Computed values

a dielectric-dependent hybrid with spin–orbit coupling run on Ba0.5Pb0.5ZrO3/Sr0.5Pb0.5HfO3 on Sr0.5Pb0.5HfO3(001) (remark: this method failed a lab check: barrier for electrons) finished: conduction-band edge of the second layer above that of the first layer = 0.250 eV
HSE06 with spin–orbit coupling run on zinc sulfide/zinc selenide heterostructure, strained to ZnS0.75Se0.25 (110) finished: conduction-band edge of the second layer above that of the first layer = -0.0487 eV, valence-band edge of the first layer above that of the second layer = -0.891 eV, theoretical band gap Eg of the first layer = 3.24 eV, theoretical band gap Eg of the second layer = 2.30 eV
HSE06 with spin–orbit coupling run on In0.5Ga0.5As0.875P0.125/indium phosphide heterostructure, strained to InP (001) finished: conduction-band edge of the second layer above that of the first layer = 0.225 eV, valence-band edge of the first layer above that of the second layer = 0.412 eV, theoretical band gap Eg of the first layer = 0.747 eV, theoretical band gap Eg of the second layer = 1.38 eV
HSE06 with spin–orbit coupling run on ZnS0.3125Se0.1875Te0.5/gallium arsenide heterostructure, strained to In0.3125Ga0.6875As (110) (remark: this method failed a lab check: barrier for electrons) finished: conduction-band edge of the second layer above that of the first layer = -0.662 eV